Calculated properties

r2SCAN run on (100) ReNi7 surface in Fm-3m, no. 225 finished: surface formation energy = 2.61 J m-2
r2SCAN+rVV10 run on (102) PrZnSbO surface in P4/nmm, no. 129 finished: surface formation energy = 0.75 J m-2
r2SCAN+rVV10 run on (010) PbGeTe2 surface in Pm, no. 6 finished: surface formation energy = 0.38 J m-2
r2SCAN run on (061) CrB-type HfAl surface in Cmcm, no. 63 finished: surface formation energy = 2.01 J m-2